DFT results

InGaZnO<sub>4</sub> (amorphous, low density, 5.53 g/cm³), Zn atom (bonded to 4 O; 3.66 Å from the defect) at an O vacancy holding one H (charge +1; as H on metal; the missing O was bonded to 2 In and 1 Zn; nearest metals In at 1.9 Å, In at 2.0 Å, In at 3.2 Å, Zn at 3.4 Å and In at 3.4 Å) | r²SCAN (remark: not checked against measurements; a learned potential made the glass; includes a lasting rearrangement of the glass; without the cell's charged background, about 0.2 eV higher per unit of positive charge; with the core hole its sign may differ) | initial-state Zn 1s binding-energy shift (relative to its element's mean in the defect-free film): -0.07 eV | initial-state Zn 1s binding-energy shift (relative to the same atom without the defect): -0.20 eV